DD-r²SCANH with spin-orbit coupling gives monoclinic WO₃ (space group P2₁/c, #14) a calculated band gap of 3.36 eV. Measurements on WO3 (P21/c) find a band gap of 2.8 eV (monoclinic).